Formula  Symmetry  System  Method  Remark  Result
CH3Cl(ads) → CH3(ads) + Cl(ads) on the Rh(111) surface  -  -  RPBE//rev-vdW-DF2  -  activation barrier from the adsorbed reactant 1.02 eV; energy of the transition state relative to the gas-phase reactant 1.09 eV
polar orthorhombic (Pca21) HfO2 with Zr on 50% of the cation sites, with the dopants filling adjacent cation planes in turn, normal to the polar phase's b axis  -  stress-free, Hf16Zr16O64 cell  r2SCAN+rVV10  -  volume per cation site 33.49 Å³; mean polar displacement of the anions from their fluorite sites 0.287 Å
Al(CH3CH(CH2)CH3)I2(ad) → AlI2(ad) + CH3CH(CH2)CH3(ad) on γ-TiAl(110) (Al termination)  -  -  optB88-vdW//rev-vdW-DF2  the same calculation in rev-vdW-DF2 missed its lab check; only an estimate, as no saddle converged  activation barrier from the adsorbed reactant 0.27 eV; energy of the transition state relative to the gas-phase reactant -1.74 eV
ScCu2Si2  I4/mmm  relaxed using the r2SCAN functional  r2SCAN + Boltzmann transport with a constant mean free path  this method missed its lab check  ordinary weak-field Hall coefficient at 295 K (negative if electron-like) (field along a) 1.89 ×10⁻¹⁰ m³/C; ordinary weak-field Hall coefficient at 295 K (negative if electron-like) (field along c) 1.14 ×10⁻¹⁰ m³/C; ordinary weak-field Hall coefficient at 295 K (negative if electron-like) (averaged over directions) 1.64 ×10⁻¹⁰ m³/C
freestanding AlN thin film with (100) surfaces and 4 cation layers derived from the Fm-3m rocksalt structure  -  uncovered surfaces  HSE06 on r2SCAN+rVV10 geometries  not checked against measurements; the k-mesh can miss a band edge  ionisation energy (mean of both faces) 5.44 eV; electron affinity (mean of both faces) 1.08 eV; calculated band gap (counting any surface states) 4.36 eV
amorphous InGaZnO_x (In/Ga/Zn molar ratio 3/2/1)  -  O atom (bonded to 1 In, 1 Ga and 2 Zn at 1.87 to 2.20 Å), quenched, defect-free, sample ID 1  HSE06 on r2SCAN geometries  such values missed their lab check; a learned potential made the glass  quadrupole coupling C_Q of ¹⁷O -2.25 MHz
individual Cr atom on the (110) surface of Mo  -  -  RPBE  the same calculation in r2SCAN+rVV10 missed its lab check on metal adatoms; functionals disagree on its spin  adsorption energy from the free atom (negative if bound) -2.689 eV
3C-SiC  F-43m  Ba on the C site, net charge +4 per defect, number density 1 x 10^20/cm^3, scattering by free charge carriers excluded  HSE06 (partly with r2SCAN force constants) + T-matrix and Boltzmann transport  the same calculation in r2SCAN missed its lab check on dopants that give free carriers; the defect's scattering is probably a little low; from a small supercell, whose images affect the defect strongly  lattice thermal conductivity at 300 K (free paths limited by boundaries to 20 nm) 26.5 W/(m K); lattice thermal conductivity at 300 K (free paths limited by boundaries to 100 nm) 55.2 W/(m K); lattice thermal conductivity at 300 K (free paths limited by boundaries to 1000 nm) 91.3 W/(m K)